pyrite-type PtSb₂ (Pa3̄), (001) slab, 9.8 Å thin film by PBE → work function 4.63 eV